Simulation summary

Compound & Symmetry & Case & Method & Remark & Result \\
\hline
TaNb$_5$AsP$_5$ & P1, No. 1 & - & DFT-HSE06 & - & calculated energy separation between the highest filled and lowest empty states 0.000 eV \\
Bi2WO6 & P42/mnm & F substituting for O (2-fold site), 1 in 24 & DFT-r2SCAN & - & a-axis lattice constant 5.014 Å; c-axis length 10.48 Å; mean shortest interatomic distance from the doping site 2.079 Å; ΔV$_{atom}$/V$_{atom}$ 0.425 % \\
MnCo$_2$Ga$_3$ & P4/mmm, No. 123 & - & DFT-r2SCAN & - & cell volume per atom 12.3 A^3/atom \\
AgCuAl$_3$ & P$\bar{3}$m1, No. 164 & $\mathrm{In_{Ag}}$, substituted fraction x = 1/8 & DFT (LDA) & doubtful: it includes the strain energy of another functional's geometry & substitution energy 1.64 eV \\
La$_3$CrAlS$_7$ & P6$_3$, No. 173 & - & DFT-r2SCAN & - & formation energy -2.05 eV atom⁻¹ \\
Sn$_2$Ge$_5$ & P$\bar{1}$, No. 2 & $\mathrm{P_{Ge}}$ (site 2 of 5), substituted fraction x = 1/20 & r2SCAN+D3(BJ)+SOC & doubtful: it includes the strain energy of another functional's geometry & substitution energy 0.55 eV \\
Rb$_2$OsF$_6$ & P$\bar{3}$m1, No. 164 & neutral $\mathrm{Cu_{i}}$, 27-atom supercell & MS-B86bl & - & N(E) within ~0.4 eV of E$_F$ 0.363 states/eV per atom; spin polarization near E$_F$ -90.39 %; M$_{tot}$ per cell 5 μB; largest atomic spin magnetic moment 1.570 μB \\
CaZn$_3$Ga (100) & I4mm, No. 107 & 4.2 Å thick film & r2SCAN+rVV10 & doubtful: it includes the strain energy of another functional's geometry & surface energy σ 1.15 J m-2 \\
Sn$_4$As$_3$S & Cmmm, No. 65 & neutral $\mathrm{v_{As}}$ (site 2 of 2), 32-atom supercell, elemental reference states & AM05 & doubtful: it includes the strain energy of another functional's geometry & defect formation enthalpy ΔH$_f$ 0.74 eV \\
ordered Mg$_{0.4}$Zn$_{0.6}$S (100) & Imm2, No. 44 & 5.8 Å thick film & DFT-HSE06 & - & VBM depth below vacuum 6.76 eV \\
GaB$_3$N$_3$P (11$\bar{2}$0) & P3m1, No. 156 & 7.2 Å thick film & DFT-r2SCAN & - & VBM depth below vacuum 4.76 eV \\
Sc2NS & P63/mmc & (11-20) surface, 5.0 Å film & DFT-r2SCAN & - & ⟨d$_{NN}$⟩ 2.243 Å; film thickness measured between the outermost atomic centers 4.033 Å; min. internuclear distance 2.099 Å \\
Hf3Ni4Ge2Si2 & Immm & - & DFT-HSE06 & - & formation energy -0.83 eV atom⁻¹ \\
bct indium & - & - & DFT-HSE06 & - & N(E) within ~0.4 eV of E$_F$ 0.378 states/eV per atom \\
Pt$_2$ZnGa$_2$ & P$\bar{3}$m1, No. 164 & - & rVV10 & - & N(E) within ~0.4 eV of E$_F$ 0.330 states/eV per atom \\
Mg$_2$ZrIr$_3$ & Cmmm, No. 65 & - & DFT-HSE06 & - & calculated energy gap 0.00 eV \\
Ti2Co3Si & P63/mmc & (10-10) surface, 4.1 Å film & optB88-vdW & doubtful: it includes the strain energy of another functional's geometry & surface energy σ 2.92 J m-2 \\
Y$_4$Rh$_3$Pt & P4/mmm, No. 123 & - & DFT-r2SCAN & - & N(E) within ~0.4 eV of E$_F$ 0.464 states/eV per atom \\
HfNbMn2 & Fm-3m & (110) surface, 6.5 Å film & DFT-PBEsol & - & electron work function 4.46 eV \\
SrZn$_2$AlSi (100) & I4mm, No. 107 & 8.5 Å thick film & SG4 & doubtful: it includes the strain energy of another functional's geometry & surface energy σ 1.07 J m-2 \\
Ba$_2$RhNi & R3m, No. 160 & - & DFT-PBEsol & - & softest optical mode frequency at q = 0 (negative if unstable) 50.96 cm^-1 \\
Cs$_2$NbSeCl$_5$ & I4mm, No. 107 & $\mathrm{Br_{Se}}$, substituted fraction x = 1/4 & DFT (LDA) & doubtful: it includes the strain energy of another functional's geometry & substitution energy -1.03 eV \\
TiRuAgAl & I$\bar{4}$m2, No. 119 & - & HSEsol & - & calculated energy gap 0.00 eV \\
U$_2$Ir$_2$Sn (100) & P4/mbm, No. 127 & 7.6 Å thick film & DFT-r2SCAN & doubtful: it includes the strain energy of another functional's geometry & surface energy σ 1.67 J m-2 \\